Simulation summary

## Ge2PbSi [P3m1], neutral Vac_Pb (next to 4 Ge), 32-atom simulation cell
r2SCAN meta-GGA results
density of electronic states g(E) within roughly 0.4 eV on either side of the Fermi level: 0.262 states/eV per atom

## Cu-Ni compound Cu3Ni [Pm-3m], Mn_Cu, with 16.7% manganese
GGA-PBEsol results
density of electronic states g(E) within roughly 0.4 eV on either side of the Fermi level: 0.396 states/eV per atom
spin polarization near the Fermi level: -4.72 %
M_tot per cell: 4.483 Bohr magnetons
maximum atom-resolved spin moment: 3.475 Bohr magnetons

## niobium sulfide (NbS2) [P63/mmc], Bi_Nb, 1 out of 8
vdW-DF results
remark: doubtful: the cells may differ in a second way, such as a distortion that only some of them made, so their differences needn't come from the stated change
density of electronic states g(E) within roughly 0.4 eV on either side of the Fermi level: 0.545 states/eV per atom

## Sc-Au-Ga compound Sc3Au3Ga8 [C2/m], neutral Vac_Au (10-fold site), 28-atom simulation cell
DFT-LDA results
density of electronic states g(E) within roughly 0.4 eV on either side of the Fermi level: 0.420 states/eV per atom

## hexagonal NTa2 [P-31m], Sb_Ta, with 16.7% antimony
GGA-PBE results
density of electronic states g(E) within roughly 0.4 eV on either side of the Fermi level: 0.365 states/eV per atom

## Ti-Nb-Li compound TiNb3Li4 [R-3m], Cu_Li (site 1 of 2), (111)-oriented, in-plane biaxial strain of -1%, 1 of 16 sites doped
GGA-PBE results
density of electronic states g(E) within roughly 0.4 eV on either side of the Fermi level: 0.665 states/eV per atom

## orthorhombic NiGe [Pnma], (010) surface, 6.9 Å film
r2SCAN meta-GGA results
density of electronic states g(E) within roughly 0.4 eV on either side of the Fermi level: 0.486 states/eV per atom

## AlC2Ta3 MAX phase, B_C, 1 out of 16
GGA-PBE results
density of electronic states g(E) within roughly 0.4 eV on either side of the Fermi level: 0.230 states/eV per atom

## lautite (AsCuS), Se_S, 1 out of 8
DFT-LDA results
density of electronic states g(E) within roughly 0.4 eV on either side of the Fermi level: 0.107 states/eV per atom

## molybdenum chromium nitride (Mo7CrN8) [Cm]
r2SCAN meta-GGA results
density of electronic states g(E) within roughly 0.4 eV on either side of the Fermi level: 0.403 states/eV per atom

## InAlAsSb [R3m], neutral Sb-on-Al antisite, 28-atom cell
r2SCAN meta-GGA results
density of electronic states g(E) within roughly 0.4 eV on either side of the Fermi level: 0.385 states/eV per atom

## hafnium zirconium titanium silicide (HfZrTi2Si8) [Amm2]
GGA-PBE results
density of electronic states g(E) within roughly 0.4 eV on either side of the Fermi level: 0.271 states/eV per atom

## ruthenium nickel silicide (RuNiSi) [Pm]
r2SCAN meta-GGA results
density of electronic states g(E) within roughly 0.4 eV on either side of the Fermi level: 0.656 states/eV per atom

## Nb2WVO8 [Cmm2]
r2SCAN meta-GGA results
remark: not the ground state
density of electronic states g(E) within roughly 0.4 eV on either side of the Fermi level: 0.244 states/eV per atom
spin polarization near the Fermi level: 28.67 %
maximum atom-resolved spin moment: 1.582 Bohr magnetons

## zirconium molybdenum sulfide (ZrMoS4) [P-6m2], Nb_Mo, with 25% niobium
GGA-PBE results
density of electronic states g(E) within roughly 0.4 eV on either side of the Fermi level: 0.267 states/eV per atom

## SnGe6Si [P3m1]
r²SCAN+rVV10 results
density of electronic states g(E) within roughly 0.4 eV on either side of the Fermi level: 0.060 states/eV per atom